Calculated properties

AlLa2Zn7 [P-4m2, No. 115] / DFT (r2SCAN) / total magnetic moment per atom 0.00 μ_B/atom
Mg2TeO5 [C2/c] / hybrid DFT (HSE06) / total magnetic moment per atom 0.00 μ_B/atom
HfO5W [C2/c, No. 15] / hybrid DFT (HSE06) / total magnetic moment per atom 0.00 μ_B/atom
AlB4Ti3 [Pmmm, No. 47] / r2SCAN+rVV10 / total magnetic moment per atom 0.00 μ_B/atom
CoCu8Ga7O16 [P1, No. 1] / DFT (r2SCAN) (remark: the magnetic order is undecided) / total magnetic moment per atom 0.12 μ_B/atom
LaLiO8W2 [P-1, No. 2] / hybrid DFT (HSE06) / total magnetic moment per atom 0.00 μ_B/atom
In2Se2Te [Cc, No. 9] / DFT (r2SCAN) / total magnetic moment per atom 0.00 μ_B/atom
NRe2Zr4 [Fd-3m, No. 227] / DFT (r2SCAN) / total magnetic moment per atom 0.00 μ_B/atom
AgRhZr4 [P4/mmm, No. 123] / DFT (r2SCAN) / total magnetic moment per atom 0.00 μ_B/atom
Co2Si [Pnma] / DFT (r2SCAN) / total magnetic moment per atom 0.51 μ_B/atom
Ba2GeN [P21/c, No. 14] / DFT (r2SCAN) / total magnetic moment per atom 0.00 μ_B/atom
Hf3SiO8 [P-43m] / DFT (r2SCAN) / total magnetic moment per atom 0.00 μ_B/atom
MgO3Zr [P21/c, No. 14] / DFT (r2SCAN) / total magnetic moment per atom 0.00 μ_B/atom
AlIn7P8S8Zn8 [R3m, No. 160] / B3LYP / total magnetic moment per atom 0.00 μ_B/atom
BiMg2N [P63/mmc, No. 194] / DFT (r2SCAN) / total magnetic moment per atom 0.00 μ_B/atom
La8O32TcV7 [P1, No. 1] / hybrid DFT (HSE06) (remark: the magnetic order is undecided) / total magnetic moment per atom 0.04 μ_B/atom
In2MgTe4 [R-3m, No. 166] / rev-vdW-DF2 / total magnetic moment per atom 0.00 μ_B/atom
Ga2NdPt3 [P6/mmm, No. 191] / DFT (r2SCAN) (remark: 4f moments left out) / total magnetic moment per atom 0.00 μ_B/atom
LaPd2Sb2 [P4/nmm, No. 129] / r2SCAN+rVV10 / total magnetic moment per atom 0.00 μ_B/atom
CaGe2MnRu [I-4m2, No. 119] / DFT (r2SCAN) / total magnetic moment per atom 0.61 μ_B/atom
Li17O36RhTa18 [P-3m1, No. 164] / HSEsol (remark: the magnetic order is undecided) / total magnetic moment per atom 0.03 μ_B/atom
AsLi3O4 [Pmn21, No. 31] / r2SCAN+rVV10 / total magnetic moment per atom 0.00 μ_B/atom
In7NbSe20 [P1, No. 1] / r2SCAN+rVV10 / total magnetic moment per atom 0.00 μ_B/atom
Co3Ni2Y [P6/mmm, No. 191] / DFT (r2SCAN) / total magnetic moment per atom 0.97 μ_B/atom
As2Se5 [P-1, No. 2] / DFT (r2SCAN) / total magnetic moment per atom 0.00 μ_B/atom
CdGa4Sb4Te [R3m, No. 160] / HSE06+D3 / total magnetic moment per atom 0.00 μ_B/atom
Li10Mg4O9 [P42/nmc, No. 137] / DFT (r2SCAN) / total magnetic moment per atom 0.00 μ_B/atom
ThTaN3 [Pnma] / r2SCAN+rVV10 / total magnetic moment per atom 0.00 μ_B/atom
C2Hf2Ti [C2/m, No. 12] / DFT (r2SCAN) / total magnetic moment per atom 0.00 μ_B/atom
O4PbU [Pbcm, No. 57] / r2SCAN+rVV10 / total magnetic moment per atom 0.00 μ_B/atom
Ga2MgZr [P4/mmm, No. 123] / DFT (r2SCAN) / total magnetic moment per atom 0.00 μ_B/atom
CaIn2S4 [Pnma] / r2SCAN+rVV10 / total magnetic moment per atom 0.00 μ_B/atom